Relaxed structures from a DFT study of an O vacancy in amorphous In-Ga-Zn oxide (In:Ga:Zn = 4:2:3)

They can include metastable forms and reference structures, such as a clean host or a free molecule. Learned potentials proposed many of the starting structures, and made any amorphous part.

A periodic cell (Ga16In32O95Zn24, charge +2), relaxed in r2SCAN:
167
Lattice="13.0345 0 0 0 13.0345 0 0 0 13.0345" pbc="T T T"
O 12.651 4.211 0.302
In 12.602 6.348 0.333
O 5.932 0.136 0.413
In 8.128 3.958 0.358
O 10.778 7.52 0.356
O 0.894 0.341 0.455
O 12.312 10.835 0.631
O 7.754 8.379 0.694
O 8.353 11.454 0.755
O 6.198 3.214 0.885
Zn 9.152 6.8 0.978
In 3.196 5.743 1.099
O 4.879 9.931 1.099
Zn 11.43 9.203 1.261
O 8.393 1.316 1.516
Ga 6.562 1.479 1.487
In 6.292 11.429 1.506
In 12.044 12.77 1.517
Zn 1.645 8.766 1.586
O 3.354 0.913 1.678
O 11.586 2.025 1.697
O 12.95 7.855 1.831
O 8.77 5.171 2.043
Ga 1.616 0.864 2.155
Zn 12.892 3.518 2.167
O 2.934 7.441 2.272
O 3.498 4.251 2.397
O 1.98 10.439 2.509
Zn 5.267 3.712 2.574
Zn 7.979 8.896 2.576
O 9.985 9.464 2.573
Zn 9.196 11.354 2.615
In 9.885 1.697 2.935
Zn 3.874 10.279 2.913
O 1.138 2.387 3.093
O 10.518 12.681 3.053
O 0.448 12.788 3.124
O 5.875 1.808 3.195
O 0.599 5.033 3.189
O 7.423 10.67 3.156
O 5.005 11.856 3.254
Zn 4.297 0.661 3.393
Ga 7.87 5.492 3.608
O 7.478 7.354 3.559
In 0.041 6.897 3.709
Ga 0.962 11.176 3.867
O 6.298 4.596 3.971
In 2.363 4.029 4.09
Ga 3.135 7.671 4.081
O 8.732 2.924 4.232
O 4.282 9.043 4.428
In 10.664 9.361 4.553
Zn 6.161 11.101 4.643
O 11.197 1.892 4.702
O 1.389 8.102 4.696
O 12.469 10.447 4.683
O 3.049 0.842 4.798
Zn 0.298 1.681 4.771
O 11.475 7.45 4.82
In 6.691 2.605 5.02
O 3.177 6.052 4.977
O 9.703 11.12 5.198
O 4.094 3.411 5.261
O 8.613 5.652 5.297
In 11.217 12.583 5.27
Ga 10.164 3.31 5.38
Ga 7.48 7.841 5.358
O 1.959 11.086 5.422
O 11.232 4.824 5.498
O 1.237 3.233 5.744
Zn 3.453 12.242 5.731
In 5.045 5.254 5.788
Ga 10.211 6.502 5.813
O 9.243 8.302 5.821
O 6.924 9.632 5.784
O 0.001 0.206 5.939
O 6.961 0.867 6.143
O 5.983 7.13 6.178
In 1.009 9.424 6.263
O 5.08 11.406 6.368
In 4.936 9.119 6.506
In 3.093 2.109 6.606
In 12.975 4.572 6.615
O 6.494 3.916 6.702
Zn 2.505 6.684 6.813
In 8.514 10.598 6.785
O 9.371 3.205 7.061
O 2.87 8.621 7.146
Zn 8.121 5.064 7.181
O 10.288 12.997 7.178
O 0.655 6.368 7.329
O 2.954 0.14 7.474
In 8.538 1.131 7.511
In 1.078 12.373 7.503
O 9.769 6.331 7.619
O 3.92 5.634 7.65
O 0.098 10.532 7.745
In 5.635 12.952 7.773
O 4.846 1.927 7.998
O 7.697 12.139 8.113
O 12.178 3.587 8.221
O 2.281 2.803 8.522
Ga 6.033 3.387 8.503
O 9.018 9.638 8.505
Ga 10.436 3.414 8.611
Ga 9.791 7.938 8.571
O 5.312 8.738 8.616
Ga 11.156 0.168 8.809
O 6.962 5.298 8.786
O 12.961 0.521 8.941
O 7.328 2.123 8.949
Zn 2.881 4.629 9.032
Zn 0.476 2.548 9.151
In 5.183 6.413 9.212
O 11.549 8.16 9.166
O 10.126 1.653 9.264
In 3.168 8.956 9.272
O 2.387 10.938 9.286
In 0.115 6.745 9.384
Zn 3.702 1.829 9.616
Zn 0.438 10.227 9.646
O 4.742 4.157 9.79
O 5.113 12.41 9.8
O 1.199 4.96 9.933
In 8.616 11.379 9.881
O 9.582 4.166 9.986
O 1.185 8.467 10.02
O 10.611 11.937 10.039
O 3.418 7.027 10.157
O 9.132 7.414 10.247
Ga 6.07 9.179 10.285
Ga 3.396 11.998 10.356
In 8.173 5.602 10.473
O 2.483 0.63 10.639
In 8.539 2.304 10.643
O 6.343 7.389 10.786
Zn 0.573 0.384 10.884
O 4.432 9.698 11.006
O 7.333 10.251 11.037
O 8.072 0.217 11.181
O 0.025 2.318 11.191
In 10.83 8.026 11.243
O 0.092 11.501 11.157
Zn 6.133 0.242 11.302
O 12.342 6.617 11.345
O 4.843 1.696 11.374
O 7.161 3.778 11.424
Zn 2.136 7.579 11.557
In 1.208 4.122 11.818
Ga 11.353 11.476 11.789
In 5.079 3.742 11.915
O 10.276 9.955 11.892
O 3.138 11.797 12.282
O 9.544 2.717 12.48
O 2.983 3.31 12.499
In 11.537 2.346 12.63
O 8.149 5.916 12.582
Zn 8.45 9.882 12.635
O 10.92 0.068 12.712
In 3.241 1.073 12.653
Ga 3.802 10.093 12.681
O 1.664 6.115 12.8
In 6.398 7.096 12.823
O 2.146 9.228 12.79
Zn 1.163 11.23 12.879
Zn 8.9 0.15 12.983
O 4.949 5.688 13.018

A periodic cell (Ga16In32O95Zn24, charge +2), relaxed in HSE06:
167
Lattice="13.0345 0 0 0 13.0345 0 0 0 13.0345" pbc="T T T"
O 5.112 5.714 0.062
In 12.599 6.308 0.276
In 8.233 3.958 0.392
O 10.822 7.495 0.355
O 0.19 0.936 0.501
O 12.849 4.244 0.492
O 5.697 0.182 0.606
O 7.839 8.397 0.707
O 12.469 10.67 0.743
O 8.218 11.444 0.733
O 6.272 3.258 0.932
In 3.247 5.524 0.945
Zn 9.185 6.807 1.018
O 4.949 9.831 1.048
Zn 11.47 9.112 1.336
O 8.306 1.263 1.516
Zn 1.736 8.505 1.516
In 6.23 11.41 1.515
In 11.938 12.548 1.497
O 3.081 0.877 1.567
Ga 6.508 1.523 1.559
Ga 1.339 1.089 1.931
O 12.989 7.698 1.859
O 11.256 2.598 1.954
O 8.74 5.201 2.074
O 2.961 7.189 2.236
O 2.048 10.25 2.288
O 3.464 4.197 2.46
Zn 12.693 3.656 2.615
Zn 5.281 3.795 2.567
Zn 7.975 8.928 2.595
O 9.996 9.52 2.584
Zn 9.154 11.387 2.563
Zn 3.858 10.182 2.942
O 0.502 12.71 2.923
In 9.707 1.764 2.973
O 10.461 12.74 2.987
O 1.099 2.427 3.147
Zn 4.115 0.627 3.243
O 5.716 1.814 3.214
O 7.402 10.716 3.166
O 4.905 11.825 3.223
O 7.487 7.367 3.549
Ga 7.832 5.468 3.643
Ga 1.002 11.052 3.569
In 0.063 6.945 3.785
O 0.439 4.946 3.903
O 6.21 4.68 4.022
Ga 3.233 7.501 4.01
O 8.479 3.088 4.215
In 2.451 3.973 4.194
O 4.348 8.899 4.365
O 12.695 10.085 4.432
In 10.729 9.397 4.542
Zn 6.107 11.099 4.616
O 2.977 0.904 4.773
Zn 0.994 1.278 4.774
O 10.753 1.824 4.83
O 11.412 7.432 4.779
O 1.542 7.921 4.776
O 3.264 5.936 4.991
O 2.113 11.001 5.043
In 6.45 2.638 5.073
Ga 7.506 7.822 5.348
O 9.87 11.158 5.265
In 11.087 12.851 5.325
O 4.231 3.33 5.385
Ga 9.89 3.347 5.41
O 8.502 5.791 5.36
O 11.036 4.784 5.504
Zn 3.362 12.259 5.678
O 1.391 3.116 5.839
Ga 10.182 6.529 5.816
O 9.246 8.403 5.804
O 6.91 9.644 5.763
O -0.001 0.095 5.868
In 5.077 5.281 5.884
In 1.132 9.509 6.074
O 6.903 0.939 6.196
O 6.019 7.15 6.228
In 12.943 4.497 6.289
O 5.01 11.408 6.294
In 4.948 9.074 6.463
Zn 2.441 6.685 6.744
In 8.548 10.543 6.716
In 3.127 2.157 6.762
O 6.482 3.931 6.822
O 9.239 3.249 7.146
O 2.902 8.637 7.092
O 10.231 0.051 7.248
Zn 8.1 5.136 7.245
O 0.63 6.203 7.274
O 2.862 0.142 7.398
In 8.47 1.172 7.573
O 9.78 6.409 7.621
O 0.195 10.511 7.616
In 0.99 12.425 7.584
O 3.919 5.711 7.674
In 5.6 12.898 7.662
O 7.668 12.127 8.046
O 4.846 1.867 8.088
O 12.185 3.644 8.054
O 9.035 9.671 8.475
Ga 6.022 3.346 8.569
Ga 10.476 3.479 8.554
Ga 9.811 7.988 8.587
O 5.318 8.764 8.6
O 2.344 2.838 8.667
Ga 11.144 0.242 8.841
O 7.029 5.397 8.861
O 12.942 0.492 9.008
O 7.274 2.05 9.138
Zn 2.95 4.713 9.09
In 5.259 6.472 9.196
O 11.571 8.208 9.172
In 3.158 8.927 9.197
O 10.162 1.742 9.262
Zn 0.495 2.997 9.258
In 0.06 6.692 9.285
O 2.368 10.9 9.287
Zn 0.406 10.14 9.535
Zn 3.651 1.793 9.715
O 5.085 12.44 9.688
O 4.833 4.209 9.807
In 8.585 11.382 9.796
O 1.19 8.387 9.913
O 9.669 4.226 9.968
O 1.197 4.949 9.958
O 10.557 11.955 9.982
O 3.477 7.033 10.115
O 9.155 7.458 10.257
Ga 6.055 9.23 10.268
Ga 3.448 11.854 10.375
In 8.262 5.622 10.506
Zn 6.302 0.621 10.645
In 8.742 2.374 10.713
O 2.596 0.524 10.795
O 6.309 7.483 10.839
Zn 0.652 0.499 10.883
O 4.415 9.841 10.926
O 7.356 10.271 10.986
O 8.121 0.283 11.131
O 0.059 11.446 11.138
O 0.085 2.456 11.195
In 10.855 8.022 11.25
O 12.319 6.58 11.284
O 4.911 1.77 11.375
Zn 2.127 7.465 11.44
O 7.282 3.758 11.472
Ga 11.292 11.485 11.659
In 5.199 3.822 11.925
In 1.283 4.144 11.889
O 10.312 9.935 11.896
O 3.104 11.654 12.337
O 9.723 2.754 12.54
O 3.17 3.767 12.584
O 8.222 5.922 12.586
Zn 8.461 9.898 12.597
In 3.763 0.655 12.717
O 2.203 9.068 12.705
Ga 3.834 9.978 12.675
Zn 1.086 10.738 12.696
O 1.651 6.171 12.792
In 6.49 7.136 12.848
O 10.787 12.89 12.779
In 11.741 2.429 12.929
Zn 8.824 0.114 12.964

A periodic cell (Ga16In32O95Zn24, charge +2), relaxed in r2SCAN:
167
Lattice="13.0345 0 0 0 13.0345 0 0 0 13.0345" pbc="T T T"
O 5.095 5.819 0.076
In 12.521 6.391 0.141
O 10.777 7.663 0.357
In 8.305 4.08 0.471
O 12.825 4.332 0.507
O 5.807 0.299 0.641
O 0.268 1.148 0.556
O 6.302 3.395 0.94
In 3.217 5.586 0.927
O 7.768 8.508 0.899
O 12.304 10.606 0.906
O 8.192 11.611 0.895
Zn 9.176 6.939 1.133
O 4.903 9.834 1.077
O 8.412 1.585 1.419
Zn 1.671 8.525 1.449
In 11.998 12.584 1.433
O 3.174 0.951 1.605
Ga 6.588 1.657 1.568
Zn 11.443 9.076 1.603
In 6.167 11.455 1.556
O 12.941 7.661 1.885
Ga 1.428 1.139 1.968
O 11.262 2.693 1.968
O 8.835 5.302 2.187
O 2.908 7.226 2.216
O 2.038 10.199 2.347
O 3.549 4.248 2.453
Zn 12.75 3.71 2.574
Zn 5.387 3.954 2.596
Zn 9.169 11.364 2.643
Zn 7.913 8.891 2.841
O 9.934 9.48 2.802
O 0.541 12.753 2.915
In 9.776 1.772 2.99
Zn 3.846 10.191 2.961
O 10.486 12.728 3.041
O 5.806 1.884 3.237
O 1.147 2.468 3.192
O 7.379 10.72 3.231
Zn 4.199 0.691 3.277
O 4.89 11.855 3.271
Ga 1.004 11.071 3.569
In 0.047 6.939 3.825
Ga 8.076 5.383 3.878
O 7.744 7.313 3.862
O 0.469 4.937 3.95
Ga 3.227 7.52 3.985
O 6.333 4.715 4.13
In 2.507 3.966 4.182
O 8.568 3.23 4.253
O 4.394 8.886 4.351
O 12.692 10.135 4.483
In 10.753 9.405 4.732
Zn 6.15 11.107 4.657
O 3.031 0.935 4.799
Zn 1.025 1.236 4.779
O 10.836 1.819 4.825
O 11.364 7.439 4.848
O 1.552 7.928 4.793
O 3.293 5.935 4.948
O 2.158 11.01 5.027
In 6.485 2.669 5.121
O 4.317 3.324 5.433
In 11.146 12.825 5.363
Ga 9.997 3.33 5.45
O 9.881 11.117 5.474
O 11.137 4.757 5.646
O 8.678 5.729 5.71
Ga 7.594 7.721 5.659
Zn 3.383 12.272 5.675
O 7.009 9.608 5.84
O 0.073 0.045 5.901
O 1.453 3.045 5.859
In 5.104 5.296 5.878
Ga 10.406 6.495 6.133
In 1.172 9.53 6.084
O 6.889 0.946 6.229
In 0.034 4.451 6.289
O 5.048 11.402 6.288
O 5.976 7.16 6.359
O 9.253 8.215 6.427
In 4.96 9.126 6.451
Zn 2.482 6.738 6.735
In 3.151 2.15 6.802
In 8.505 10.594 6.938
O 6.544 3.983 6.998
O 2.947 8.691 7.099
O 9.371 3.112 7.162
O 0.692 6.19 7.158
O 10.326 0.211 7.296
O 2.91 0.109 7.437
Zn 8.203 4.895 7.523
In 8.482 1.122 7.588
O 3.97 5.749 7.617
O 0.167 10.485 7.628
In 1.021 12.394 7.71
In 5.596 12.847 7.729
O 10.812 6.739 7.961
O 4.817 1.819 8.142
O 7.696 12.163 8.2
O 12.303 3.96 8.306
O 7.683 6.513 8.549
Ga 9.264 7.826 8.479
Ga 5.987 3.185 8.588
Ga 10.564 3.543 8.6
O 5.362 8.877 8.612
O 2.422 3.001 8.727
O 8.987 9.682 8.693
Ga 11.245 0.424 8.897
O 0.012 0.745 8.924
In 5.481 6.649 8.928
Zn 3.044 4.938 9.147
In 12.802 6.344 9.089
O 7.297 1.982 9.153
Zn 0.54 2.698 9.212
In 3.147 8.891 9.247
O 2.261 10.896 9.424
O 10.376 1.937 9.507
O 9.202 4.384 9.46
O 1.121 8.079 9.521
Zn 0.355 9.886 9.466
O 5.205 4.462 9.7
O 5.049 12.431 9.726
Zn 3.632 1.881 9.788
O 10.662 12.093 9.931
O 3.621 6.925 9.997
O 1.334 5.193 10.092
In 8.695 11.342 10.069
O 9.408 7.549 10.31
Ga 6.021 9.269 10.341
Ga 3.37 11.953 10.427
In 8.239 5.869 10.611
Zn 6.317 0.535 10.7
In 8.698 2.482 10.71
O 6.459 7.486 10.838
O 2.623 0.663 10.886
Zn 1.948 7.049 11.031
O 4.321 9.584 10.985
O 12.33 9.834 11.041
O 12.13 6.687 11.111
O 8.149 0.366 11.204
O 0.078 2.582 11.205
O 7.157 10.416 11.153
O 5.019 1.905 11.317
In 10.873 8.421 11.371
Zn 0.764 0.762 11.476
O 7.345 3.966 11.468
Ga 11.375 11.576 11.586
O 0.122 12.086 11.728
O 9.879 10.365 11.784
In 5.271 3.983 11.899
In 1.28 4.166 11.916
O 3.553 11.788 12.29
O 9.81 3.148 12.372
O 3.222 3.837 12.535
Zn 0.669 10.412 12.49
In 3.908 0.781 12.745
O 8.198 6.079 12.711
O 2.088 9.159 12.675
Ga 3.739 10.005 12.696
O 10.8 0.097 12.812
O 1.602 6.25 12.757
Zn 8.272 10.025 12.781
In 11.678 2.476 12.939
In 6.429 7.297 12.917
Zn 8.861 0.17 13.02

A periodic cell (Ga16In32O95Zn24, charge +2), relaxed in HSE06:
167
Lattice="13.0345 0 0 0 13.0345 0 0 0 13.0345" pbc="T T T"
Zn 8.852 0.149 0
O 5.129 5.792 0.09
In 12.553 6.424 0.13
O 10.808 7.668 0.328
In 8.279 4.118 0.44
O 12.812 4.364 0.479
O 0.207 1.156 0.572
O 5.795 0.312 0.691
In 3.235 5.631 0.921
O 7.748 8.467 0.861
O 12.334 10.609 0.921
O 8.169 11.56 0.888
O 6.35 3.38 0.969
Zn 9.205 6.951 1.093
O 4.892 9.908 1.141
In 11.983 12.563 1.448
O 8.39 1.402 1.54
Zn 1.678 8.579 1.502
O 3.138 0.926 1.573
Ga 6.6 1.654 1.617
Zn 11.456 9.078 1.574
In 6.177 11.486 1.591
O 12.952 7.662 1.894
Ga 1.403 1.142 1.954
O 11.248 2.751 2.015
O 8.788 5.338 2.15
O 2.94 7.265 2.228
O 3.538 4.29 2.439
O 2.048 10.189 2.499
Zn 12.749 3.744 2.61
Zn 5.369 3.957 2.586
Zn 9.158 11.383 2.636
Zn 7.907 8.91 2.785
O 9.937 9.49 2.766
O 0.542 12.75 2.893
In 9.758 1.811 3.014
Zn 3.891 10.207 2.953
O 10.49 12.745 3.065
O 1.16 2.489 3.16
O 7.378 10.726 3.25
Zn 4.165 0.699 3.265
O 5.76 1.91 3.25
O 4.906 11.887 3.309
Ga 1.003 11.113 3.653
Ga 8.024 5.438 3.826
In 0.065 6.964 3.835
O 0.507 4.979 3.919
O 7.736 7.363 3.873
Ga 3.228 7.562 4
O 6.305 4.758 4.113
O 8.494 3.211 4.221
In 2.503 4.008 4.166
O 4.383 8.927 4.411
O 12.712 10.119 4.514
Zn 1.035 1.274 4.748
In 10.786 9.425 4.67
Zn 6.139 11.121 4.677
O 3.025 0.932 4.809
O 11.368 7.465 4.822
O 1.554 7.936 4.834
O 10.699 1.874 4.885
O 3.294 5.967 4.942
In 6.472 2.672 5.106
O 2.056 11.121 5.186
In 11.046 12.874 5.297
O 4.288 3.343 5.413
Ga 9.902 3.461 5.434
O 9.873 11.086 5.428
O 11.203 4.758 5.609
O 8.8 5.58 5.567
Ga 7.544 7.849 5.631
Zn 3.403 12.303 5.744
O 12.999 0.111 5.785
O 1.456 3.065 5.832
In 5.084 5.314 5.845
O 7.013 9.676 5.902
Ga 10.434 6.482 6.087
In 1.192 9.523 6.135
O 6.945 0.997 6.269
In 0.036 4.422 6.338
O 5.992 7.173 6.341
O 5.056 11.433 6.339
O 9.211 8.091 6.432
In 4.954 9.14 6.502
Zn 2.493 6.739 6.744
In 3.137 2.166 6.787
In 8.546 10.695 6.941
O 6.482 3.973 6.955
O 2.962 8.683 7.139
O 10.26 0.112 7.25
O 9.318 3.269 7.191
O 0.722 6.144 7.192
Zn 8.11 4.955 7.315
O 2.789 0.163 7.455
In 0.9 12.46 7.525
In 8.532 1.202 7.64
O 3.993 5.737 7.604
O 0.21 10.515 7.66
In 5.684 12.879 7.731
O 10.853 6.721 7.92
O 4.804 1.806 8.109
O 7.723 12.193 8.225
O 12.292 3.895 8.296
Ga 9.305 7.819 8.416
O 7.717 6.391 8.531
Ga 5.964 3.176 8.56
Ga 10.55 3.547 8.62
O 5.37 8.815 8.636
O 9.025 9.685 8.624
O 2.412 2.99 8.725
Ga 11.197 0.363 8.844
O 12.972 0.744 8.836
In 5.487 6.577 8.943
Zn 3.029 4.918 9.131
In 12.809 6.359 9.09
O 7.285 2.027 9.164
Zn 0.527 2.658 9.214
O 10.203 1.842 9.324
In 3.193 8.828 9.303
O 1.138 8.066 9.521
Zn 0.439 9.919 9.505
O 2.357 10.767 9.533
O 5.193 4.43 9.688
O 5.045 12.472 9.689
Zn 3.616 1.843 9.767
O 9.473 4.322 9.819
O 10.645 12.074 9.935
O 3.624 6.847 9.987
O 1.308 5.172 10.094
In 8.71 11.298 10.054
O 9.432 7.561 10.24
Ga 6.057 9.185 10.35
Ga 3.372 11.987 10.393
In 8.313 5.846 10.564
Zn 6.315 0.553 10.697
In 8.702 2.472 10.746
O 6.521 7.392 10.787
O 2.607 0.649 10.909
Zn 1.938 6.99 11.003
O 12.336 9.827 11.04
O 12.15 6.701 11.104
O 4.404 9.344 11.113
O 7.182 10.365 11.105
O 8.134 0.376 11.221
O 0.063 2.582 11.226
O 4.992 1.896 11.329
In 10.885 8.412 11.334
Zn 0.748 0.769 11.526
O 7.325 3.966 11.476
Ga 11.369 11.557 11.588
O 0.117 12.084 11.687
O 9.88 10.32 11.759
In 5.258 3.967 11.881
In 1.277 4.166 11.916
O 3.696 11.768 12.22
O 9.736 2.973 12.508
O 3.22 3.894 12.518
Zn 0.667 10.43 12.485
In 3.933 0.739 12.748
O 8.275 6.076 12.652
Ga 3.784 10.001 12.708
O 1.614 6.26 12.76
O 2.107 9.237 12.757
Zn 8.268 10.008 12.76
O 10.781 13.013 12.834
In 6.48 7.221 12.854
In 11.682 2.543 12.997
